Relaxed structures from a DFT study of the reaction O-SiI3* + NH3 → O-SiI2(NH2)* + HI (co-reactant's ligand exchange; following O-H* + SiI4 → O-SiI3* + HI; the grafted Si is bonded to one O of the surface) on α-cristobalite SiO2(101) with 4.9 single silanols per nm²

They can include metastable forms, forms that only their symmetry keeps from distorting, and reference structures, such as a clean host or a free molecule. Many lattices were held, and may come from another functional. Learned potentials proposed many of the starting structures, and made any amorphous part.

A slab (18 H, 3 I, 1 N, 64 O and 33 Si atoms), relaxed in r2SCAN+rVV10 with the first 40 atoms held:
119
Lattice="12.8567 0 0 -2.0524 12.6918 0 0 0 25" pbc="T T F"
H 7.08 2.814 6
H 3.353 5.987 6
H -0.375 9.16 6
H 8.755 12.333 6
H 1.73 0.184 6.474
H 10.859 3.357 6.474
H 7.132 6.53 6.474
H 3.405 9.703 6.474
O 5.86 1.102 7.332
O 2.133 4.275 7.332
O 11.262 7.448 7.332
O 7.535 10.621 7.332
Si 6.589 2.542 7.355
Si 2.862 5.715 7.355
Si -0.866 8.888 7.355
Si 8.264 12.061 7.355
Si 2.254 0.294 7.843
O 9.266 0.518 7.774
Si 11.383 3.467 7.843
O 5.539 3.691 7.774
Si 7.656 6.64 7.843
O 1.812 6.864 7.774
Si 3.929 9.813 7.843
O 10.942 10.037 7.774
O 0 2.816 7.898
O 9.129 5.989 7.898
O 5.402 9.162 7.898
O 1.675 12.335 7.898
Si 5.232 0.017 8.345
O 2.383 1.84 8.29
Si 1.505 3.19 8.345
O 11.512 5.013 8.29
Si 10.634 6.363 8.345
O 7.785 8.186 8.29
Si 6.907 9.536 8.345
O 4.058 11.358 8.29
O 7.806 2.577 8.414
O 4.078 5.75 8.414
O 0.351 8.923 8.414
O 9.48 12.096 8.414
Si 9.104 1.719 8.85
Si 10.776 11.236 8.845
O 10.411 2.67 8.867
Si 5.384 4.895 8.852
O 6.681 5.854 8.864
Si 1.652 8.065 8.854
O 2.952 9.024 8.866
O -0.775 12.191 8.87
O 5.241 0.635 9.844
O 1.489 3.793 9.845
O 10.67 7.039 9.803
O 6.953 10.192 9.815
O 8.877 1.146 10.339
O 10.551 10.624 10.322
O 5.238 4.327 10.36
O 1.477 7.49 10.355
O 9.319 5.305 11.215
Si 10.028 6.761 11.249
O 5.471 8.53 11.193
Si 6.272 9.937 11.247
Si 4.622 0.43 11.32
Si 0.885 3.614 11.334
O 1.716 11.739 11.32
O 0.102 2.199 11.432
O 8.946 7.917 11.585
O 5.259 11.145 11.579
O 3.648 1.665 11.687
O -0.117 4.833 11.67
Si 11.052 10.803 11.845
Si 9.416 1.327 11.855
Si 5.759 4.571 11.878
Si 1.964 7.704 11.887
O 10.88 0.661 11.989
O -0.33 10.164 12.029
O 7.23 3.968 12.138
O 3.439 7.098 12.131
O 5.852 6.143 12.237
O 2.087 9.283 12.241
O -1.649 12.365 12.226
O 9.581 2.883 12.254
Si 4.984 7.497 12.349
Si 1.185 10.61 12.336
O 5.79 0.393 12.436
Si 12.397 1.032 12.399
O 2.108 3.676 12.391
Si 8.794 4.288 12.372
O 11.195 6.856 12.355
O 7.425 9.925 12.383
Si 8.733 9.041 12.732
O 8.379 0.569 12.834
Si 3.429 2.838 12.786
Si -0.374 5.975 12.807
O 10.016 10.028 12.816
Si 5.079 12.232 12.772
O 4.719 3.808 12.85
O 0.924 6.952 12.861
O 9.063 4.979 13.823
O 5.204 8.206 13.805
O 1.317 11.245 13.838
O 12.522 1.505 13.952
H 9.994 5.001 14.111
H 6.115 8.193 14.137
O -0.789 5.357 14.226
O 8.387 8.326 14.155
H 4.913 10.516 14.194
O 4.917 11.482 14.197
O 3.103 2.254 14.267
H 8.76 7.449 14.306
H 0.078 0.843 14.523
H 3.771 1.742 14.74
H -0.155 4.76 14.776
H 1.518 3.35 15.233
Si 1.167 10.983 15.417
H 0.03 2.951 15.747
N 0.678 3.728 15.669
I 1.981 8.777 16.003
I -1.205 11.191 16.002
H 0.921 4.036 16.604
I 2.447 12.672 16.631

A slab (17 H, 2 I, 1 N, 64 O and 33 Si atoms), relaxed in r2SCAN+rVV10 with the first 40 atoms held:
117
Lattice="12.8567 0 0 -2.0524 12.6918 0 0 0 25" pbc="T T F"
H 7.08 2.814 6
H 3.353 5.987 6
H -0.375 9.16 6
H 8.755 12.333 6
H 1.73 0.184 6.474
H 10.859 3.357 6.474
H 7.132 6.53 6.474
H 3.405 9.703 6.474
O 5.86 1.102 7.332
O 2.133 4.275 7.332
O 11.262 7.448 7.332
O 7.535 10.621 7.332
Si 6.589 2.542 7.355
Si 2.862 5.715 7.355
Si -0.866 8.888 7.355
Si 8.264 12.061 7.355
Si 2.254 0.295 7.843
O 9.267 0.518 7.774
Si 11.383 3.467 7.843
O 5.539 3.691 7.774
Si 7.656 6.64 7.843
O 1.812 6.864 7.774
Si 3.929 9.813 7.843
O 10.941 10.037 7.774
O 0 2.816 7.898
O 9.129 5.989 7.898
O 5.402 9.162 7.898
O 1.675 12.335 7.898
Si 5.232 0.017 8.345
O 2.383 1.84 8.29
Si 1.505 3.19 8.345
O 11.512 5.013 8.29
Si 10.634 6.363 8.345
O 7.785 8.186 8.29
Si 6.907 9.536 8.345
O 4.058 11.358 8.29
O 7.806 2.577 8.414
O 4.078 5.75 8.414
O 0.351 8.923 8.414
O 9.481 12.096 8.414
Si 10.775 11.238 8.849
Si 9.108 1.72 8.852
O 10.409 2.676 8.865
Si 5.379 4.893 8.854
O 6.681 5.849 8.865
Si 1.651 8.064 8.854
O 2.953 9.022 8.867
O -0.771 12.185 8.869
O 5.246 0.644 9.836
O 1.536 3.827 9.824
O 10.674 7.009 9.82
O 6.923 10.179 9.825
O 10.517 10.666 10.338
O 8.929 1.147 10.352
O 5.193 4.32 10.354
O 1.463 7.483 10.351
O 0.13 2.115 11.234
O 9.226 5.314 11.204
O 5.483 8.491 11.223
O 1.753 11.671 11.249
Si 4.6 0.397 11.294
Si 0.884 3.551 11.269
Si 10.002 6.735 11.255
Si 6.268 9.908 11.269
O -0.16 4.74 11.603
O 8.97 7.927 11.595
O 5.245 11.101 11.64
O 3.59 1.598 11.665
Si 9.421 1.355 11.882
Si 5.678 4.523 11.888
Si 1.934 7.673 11.89
Si 11.036 10.829 11.86
O -0.35 10.174 11.978
O 10.892 0.74 12.121
O 7.156 3.917 12.121
O 3.414 7.083 12.133
O 9.537 2.918 12.275
O 5.794 6.088 12.276
O 2.03 9.241 12.281
Si 1.167 10.598 12.305
O -1.661 12.381 12.282
O 5.771 0.39 12.412
Si 12.445 1.09 12.377
O 2.044 3.596 12.39
Si 8.702 4.296 12.36
O 11.159 6.746 12.386
Si 4.959 7.465 12.374
O 7.435 9.92 12.388
Si -0.383 5.871 12.744
Si 8.743 9.042 12.75
O 8.364 0.575 12.823
Si 3.36 2.743 12.8
O 4.642 3.734 12.843
O 0.89 6.866 12.828
O 10.02 10.035 12.838
Si 5.061 12.248 12.769
O -0.188 1.791 13.831
O 8.925 5.015 13.81
O 5.174 8.175 13.826
O 1.281 11.301 13.757
H 0.699 1.702 14.213
O 3 2.111 14.239
H 9.829 4.966 14.156
O -0.74 5.154 14.163
H 6.083 8.169 14.163
O 8.393 8.307 14.16
O 4.856 11.594 14.245
H -0.373 4.273 14.314
H 8.702 7.399 14.27
H 4.837 10.631 14.316
H 3.589 1.462 14.695
H 3.32 12.665 15.336
Si 1.389 11.412 15.356
N 4.414 0.101 15.669
I 2.309 9.31 16.196
I -0.81 11.824 16.309
H 4.435 0.421 16.63

A slab (17 H, 2 I, 1 N, 64 O and 33 Si atoms), relaxed in r2SCAN+rVV10 with the first 40 atoms held:
117
Lattice="12.8567 0 0 -2.0524 12.6918 0 0 0 25" pbc="T T F"
H 7.08 2.814 6
H 3.353 5.987 6
H -0.375 9.16 6
H 8.755 12.333 6
H 1.73 0.184 6.474
H 10.859 3.357 6.474
H 7.132 6.53 6.474
H 3.405 9.703 6.474
O 5.86 1.102 7.332
O 2.133 4.275 7.332
O 11.262 7.448 7.332
O 7.535 10.621 7.332
Si 6.589 2.542 7.355
Si 2.862 5.715 7.355
Si -0.866 8.888 7.355
Si 8.264 12.061 7.355
Si 2.254 0.295 7.843
O 9.267 0.518 7.774
Si 11.383 3.467 7.843
O 5.539 3.691 7.774
Si 7.656 6.64 7.843
O 1.812 6.864 7.774
Si 3.929 9.813 7.843
O 10.941 10.037 7.774
O 0 2.816 7.898
O 9.129 5.989 7.898
O 5.402 9.162 7.898
O 1.675 12.335 7.898
Si 5.232 0.017 8.345
O 2.383 1.84 8.29
Si 1.505 3.19 8.345
O 11.512 5.013 8.29
Si 10.634 6.363 8.345
O 7.785 8.186 8.29
Si 6.907 9.536 8.345
O 4.058 11.358 8.29
O 7.806 2.577 8.414
O 4.078 5.75 8.414
O 0.351 8.923 8.414
O 9.481 12.096 8.414
Si 1.649 8.065 8.848
Si 10.776 11.238 8.849
Si 9.11 1.721 8.851
O 10.409 2.678 8.863
Si 5.379 4.892 8.852
O 6.68 5.85 8.865
O 2.953 9.019 8.87
O -0.77 12.185 8.868
O 5.25 0.62 9.848
O 1.537 3.842 9.816
O 10.684 7.017 9.816
O 6.906 10.163 9.835
O 8.948 1.149 10.35
O 5.197 4.309 10.349
O 1.431 7.476 10.337
O 10.528 10.666 10.338
O 0.183 2.086 11.217
O 9.23 5.324 11.185
Si 10.013 6.74 11.25
Si 4.639 0.376 11.322
Si 0.895 3.541 11.259
O 5.481 8.519 11.302
Si 6.279 9.934 11.306
O 1.791 11.648 11.314
O -0.176 4.697 11.615
O 8.986 7.931 11.598
O 3.613 1.576 11.677
O 5.285 11.145 11.684
Si 9.457 1.37 11.873
Si 5.704 4.514 11.875
Si 1.931 7.62 11.866
Si 11.061 10.817 11.857
O -0.323 10.156 11.955
O 10.928 0.746 12.104
O 7.18 3.905 12.1
O 3.411 7.011 12.051
O 9.587 2.939 12.245
Si 8.724 4.297 12.34
O 5.815 6.081 12.254
O 2.043 9.179 12.307
Si 1.189 10.551 12.328
O -1.627 12.366 12.288
O 5.794 0.386 12.447
Si 12.481 1.077 12.367
O 2.071 3.605 12.364
O 11.173 6.734 12.378
Si 4.935 7.428 12.369
O 7.466 9.919 12.402
Si -0.388 5.84 12.746
O 8.406 0.624 12.829
Si 3.382 2.751 12.771
O 4.67 3.727 12.839
O 0.91 6.805 12.818
Si 8.772 9.039 12.762
O 10.051 10.029 12.84
Si 5.11 12.284 12.841
O -0.147 1.789 13.817
O 8.934 5.019 13.791
O 1.304 11.171 13.832
O 4.995 8.04 13.879
H 0.757 1.75 14.166
O 2.975 2.144 14.223
H 9.832 4.962 14.151
O -0.752 5.138 14.17
H 8.687 7.36 14.234
H 5.866 8.293 14.213
O 8.465 8.299 14.176
H -0.408 4.249 14.32
O 5.052 11.689 14.326
H 4.325 11.113 14.646
H 3.557 1.533 14.688
H 3.372 9.135 14.815
Si 1.532 10.561 15.316
N 3.114 9.92 15.413
I -0.272 8.981 15.772
H 3.484 9.763 16.343
I 1.449 12.409 16.909

A slab (17 H, 2 I, 1 N, 64 O and 33 Si atoms), relaxed in r2SCAN+rVV10 with the first 40 atoms held:
117
Lattice="12.8567 0 0 -2.0524 12.6918 0 0 0 25" pbc="T T F"
H 7.08 2.814 6
H 3.353 5.987 6
H -0.375 9.16 6
H 8.755 12.333 6
H 1.73 0.184 6.474
H 10.859 3.357 6.474
H 7.132 6.53 6.474
H 3.405 9.703 6.474
O 5.86 1.102 7.332
O 2.133 4.275 7.332
O 11.262 7.448 7.332
O 7.535 10.621 7.332
Si 6.589 2.542 7.355
Si 2.862 5.715 7.355
Si -0.866 8.888 7.355
Si 8.264 12.061 7.355
Si 2.254 0.295 7.843
O 9.267 0.518 7.774
Si 11.383 3.467 7.843
O 5.539 3.691 7.774
Si 7.656 6.64 7.843
O 1.812 6.864 7.774
Si 3.929 9.813 7.843
O 10.941 10.037 7.774
O 0 2.816 7.898
O 9.129 5.989 7.898
O 5.402 9.162 7.898
O 1.675 12.335 7.898
Si 5.232 0.017 8.345
O 2.383 1.84 8.29
Si 1.505 3.19 8.345
O 11.512 5.013 8.29
Si 10.634 6.363 8.345
O 7.785 8.186 8.29
Si 6.907 9.536 8.345
O 4.058 11.358 8.29
O 7.806 2.577 8.414
O 4.078 5.75 8.414
O 0.351 8.923 8.414
O 9.481 12.096 8.414
Si 9.109 1.721 8.852
O 10.409 2.678 8.864
Si 5.379 4.892 8.853
O 6.68 5.849 8.865
Si 1.65 8.062 8.85
O 2.951 9.022 8.868
Si 10.777 11.238 8.851
O -0.771 12.189 8.868
O 5.239 0.644 9.837
O 1.53 3.845 9.815
O 10.672 7.019 9.816
O 6.912 10.168 9.83
O 1.453 7.449 10.332
O 10.547 10.67 10.344
O 8.94 1.157 10.355
O 5.197 4.311 10.351
O 0.125 2.149 11.234
O 9.192 5.362 11.202
Si 9.988 6.773 11.249
Si 4.601 0.439 11.304
Si 0.866 3.59 11.256
O 5.444 8.556 11.296
Si 6.26 9.956 11.29
O 1.734 11.728 11.311
O 3.598 1.658 11.647
O -0.178 4.777 11.59
O 8.972 7.98 11.581
O 5.276 11.189 11.627
Si 9.43 1.397 11.883
Si 5.685 4.547 11.879
Si 1.929 7.664 11.865
Si 11.051 10.855 11.871
O -0.336 10.205 12.031
O 10.896 0.776 12.141
O 7.154 3.931 12.134
O 3.398 7.05 12.117
O 9.556 2.967 12.242
O 5.806 6.119 12.224
O 2.054 9.243 12.182
Si 1.197 10.596 12.326
O -1.653 12.414 12.269
O 5.773 0.453 12.419
Si 12.452 1.12 12.38
O 2.034 3.653 12.372
Si 8.699 4.329 12.356
O 11.139 6.774 12.386
Si 4.931 7.467 12.386
O 7.434 9.955 12.4
Si -0.401 5.903 12.737
O 8.364 0.652 12.838
Si 3.352 2.805 12.769
O 0.872 6.899 12.823
Si 8.747 9.08 12.752
O 10.02 10.077 12.842
Si 5.067 12.311 12.775
O 4.636 3.786 12.85
O -0.16 1.814 13.835
O 8.928 5.037 13.81
O 1.391 11.184 13.833
O 5.072 8.072 13.89
H 9.835 4.997 14.149
H 0.751 1.784 14.167
O 2.945 2.168 14.206
O -0.751 5.177 14.154
H 8.692 7.412 14.245
H 5.962 8.306 14.186
O 8.424 8.336 14.161
O 4.895 11.522 14.179
H -0.388 4.295 14.301
H 3.544 1.582 14.689
H 3.505 9.255 14.836
H 4.6 12.012 14.956
N 2.628 9.277 15.35
Si 1.588 10.587 15.325
H 2.599 8.593 16.09
I -0.547 9.921 16.273
I 2.406 12.584 16.59

A slab (17 H, 2 I, 1 N, 64 O and 33 Si atoms), relaxed in r2SCAN+rVV10 with the first 40 atoms held:
117
Lattice="12.8567 0 0 -2.0524 12.6918 0 0 0 25" pbc="T T F"
H 7.08 2.814 6
H 3.353 5.987 6
H -0.375 9.16 6
H 8.755 12.333 6
H 1.73 0.184 6.474
H 10.859 3.357 6.474
H 7.132 6.53 6.474
H 3.405 9.703 6.474
O 5.86 1.102 7.332
O 2.133 4.275 7.332
O 11.262 7.448 7.332
O 7.535 10.621 7.332
Si 6.589 2.542 7.355
Si 2.862 5.715 7.355
Si -0.866 8.888 7.355
Si 8.264 12.061 7.355
Si 2.254 0.294 7.843
O 9.266 0.518 7.774
Si 11.383 3.467 7.843
O 5.539 3.691 7.774
Si 7.656 6.64 7.843
O 1.812 6.864 7.774
Si 3.929 9.813 7.843
O 10.942 10.037 7.774
O 0 2.816 7.898
O 9.129 5.989 7.898
O 5.402 9.162 7.898
O 1.675 12.335 7.898
Si 5.232 0.017 8.345
O 2.383 1.84 8.29
Si 1.505 3.19 8.345
O 11.512 5.013 8.29
Si 10.634 6.363 8.345
O 7.785 8.186 8.29
Si 6.907 9.536 8.345
O 4.058 11.358 8.29
O 7.806 2.577 8.414
O 4.078 5.75 8.414
O 0.351 8.923 8.414
O 9.48 12.096 8.414
Si 10.775 11.238 8.849
Si 9.107 1.72 8.851
O 10.409 2.676 8.866
Si 5.379 4.893 8.855
O 6.681 5.849 8.865
Si 1.651 8.064 8.854
O 2.953 9.022 8.868
O -0.772 12.186 8.869
O 5.248 0.647 9.835
O 1.536 3.824 9.826
O 10.67 7.009 9.821
O 6.925 10.183 9.823
O 8.925 1.142 10.349
O 10.522 10.665 10.338
O 5.197 4.321 10.356
O 1.466 7.483 10.352
O 0.123 2.123 11.243
O 9.23 5.315 11.213
O 5.493 8.488 11.221
O 1.755 11.673 11.243
Si 4.602 0.399 11.292
Si 0.885 3.554 11.273
Si 10.004 6.737 11.26
Si 6.271 9.909 11.267
O -0.153 4.748 11.609
O 8.973 7.93 11.604
O 5.243 11.098 11.639
O 3.592 1.599 11.666
Si 9.421 1.348 11.878
Si 5.684 4.522 11.889
Si 1.941 7.676 11.89
Si 11.042 10.832 11.86
O -0.344 10.177 11.983
O 10.892 0.728 12.111
O 7.161 3.914 12.123
O 3.421 7.086 12.134
O 9.541 2.911 12.266
O 5.8 6.087 12.278
O 2.039 9.244 12.275
Si 1.174 10.6 12.302
O -1.655 12.385 12.277
O 5.772 0.391 12.411
Si 12.441 1.088 12.377
O 2.046 3.594 12.395
Si 8.708 4.289 12.363
O 11.164 6.753 12.387
Si 4.968 7.465 12.373
O 7.439 9.928 12.385
Si -0.377 5.881 12.747
O 8.365 0.57 12.822
Si 3.365 2.744 12.802
O 4.646 3.735 12.844
O 0.898 6.874 12.832
Si 8.746 9.052 12.751
O 10.025 10.04 12.839
Si 5.059 12.245 12.768
O -0.208 1.775 13.84
O 8.935 4.992 13.819
O 5.184 8.178 13.824
O 1.298 11.304 13.753
H 0.669 1.666 14.237
O 3.011 2.112 14.243
H 9.842 4.947 14.158
O -0.737 5.171 14.169
H 6.093 8.168 14.162
O 8.387 8.332 14.167
O 4.849 11.59 14.243
H -0.338 4.311 14.348
H 8.735 7.443 14.312
H 4.849 10.626 14.314
H 3.599 1.464 14.697
Si 1.388 11.406 15.353
H 3.32 12.658 15.362
N 4.411 0.092 15.684
I 2.297 9.302 16.198
I -0.827 11.809 16.278
H 4.418 0.409 16.647

A slab (17 H, 2 I, 1 N, 64 O and 33 Si atoms), relaxed in r2SCAN+rVV10 with the first 40 atoms held:
117
Lattice="12.8567 0 0 -2.0524 12.6918 0 0 0 25" pbc="T T F"
H 7.08 2.814 6
H 3.353 5.987 6
H -0.375 9.16 6
H 8.755 12.333 6
H 1.73 0.184 6.474
H 10.859 3.357 6.474
H 7.132 6.53 6.474
H 3.405 9.703 6.474
O 5.86 1.102 7.332
O 2.133 4.275 7.332
O 11.262 7.448 7.332
O 7.535 10.621 7.332
Si 6.589 2.542 7.355
Si 2.862 5.715 7.355
Si -0.866 8.888 7.355
Si 8.264 12.061 7.355
Si 2.254 0.295 7.843
O 9.267 0.518 7.774
Si 11.383 3.467 7.843
O 5.539 3.691 7.774
Si 7.656 6.64 7.843
O 1.812 6.864 7.774
Si 3.929 9.813 7.843
O 10.941 10.037 7.774
O 0 2.816 7.898
O 9.129 5.989 7.898
O 5.402 9.162 7.898
O 1.675 12.335 7.898
Si 5.232 0.017 8.345
O 2.383 1.84 8.29
Si 1.505 3.19 8.345
O 11.512 5.013 8.29
Si 10.634 6.363 8.345
O 7.785 8.186 8.29
Si 6.907 9.536 8.345
O 4.058 11.358 8.29
O 7.806 2.577 8.414
O 4.078 5.75 8.414
O 0.351 8.923 8.414
O 9.481 12.096 8.414
Si 9.11 1.721 8.85
Si 1.648 8.065 8.848
Si 10.776 11.238 8.849
O 10.41 2.679 8.864
Si 5.379 4.892 8.853
O 6.68 5.85 8.866
O 2.953 9.019 8.87
O -0.77 12.186 8.869
O 5.249 0.618 9.849
O 1.538 3.841 9.816
O 10.685 7.017 9.816
O 6.908 10.164 9.835
O 8.947 1.15 10.348
O 5.196 4.31 10.35
O 1.429 7.478 10.338
O 10.53 10.667 10.339
O 0.19 2.079 11.215
O 9.234 5.32 11.183
Si 4.642 0.368 11.324
Si 0.899 3.535 11.26
Si 10.017 6.736 11.251
O 5.495 8.51 11.297
Si 6.285 9.929 11.305
O 1.799 11.638 11.313
O -0.176 4.685 11.62
O 8.99 7.926 11.601
O 3.614 1.564 11.685
O 5.286 11.133 11.69
Si 9.459 1.368 11.871
Si 5.707 4.508 11.876
Si 1.932 7.614 11.866
Si 11.064 10.816 11.858
O 3.415 7.008 12.04
O -0.32 10.155 11.956
O 10.931 0.745 12.098
O 7.184 3.9 12.094
O 9.588 2.936 12.248
Si 8.727 4.295 12.339
O 5.817 6.074 12.261
O 2.043 9.17 12.315
Si 1.193 10.545 12.329
O -1.626 12.363 12.294
O 5.799 0.379 12.448
Si 12.483 1.075 12.366
O 2.077 3.6 12.363
O 11.179 6.729 12.378
Si 4.939 7.424 12.364
O 7.473 9.917 12.402
Si -0.384 5.832 12.748
O 8.411 0.617 12.827
Si 3.386 2.745 12.774
O 4.677 3.716 12.839
O 0.916 6.793 12.818
Si 8.777 9.036 12.764
O 10.057 10.025 12.841
Si 5.115 12.278 12.842
O -0.149 1.79 13.816
O 8.934 5.022 13.788
O 1.307 11.169 13.832
O 4.991 8.043 13.872
H 0.755 1.751 14.166
O 2.976 2.145 14.229
H 9.827 4.96 14.158
O -0.749 5.134 14.174
H 8.679 7.354 14.229
H 5.861 8.301 14.206
O 8.469 8.296 14.178
H -0.418 4.238 14.317
O 5.06 11.689 14.33
H 4.334 11.112 14.65
H 3.553 1.525 14.691
H 3.381 9.139 14.806
Si 1.542 10.56 15.315
N 3.124 9.921 15.409
I -0.257 8.977 15.777
H 3.493 9.757 16.338
I 1.462 12.408 16.909
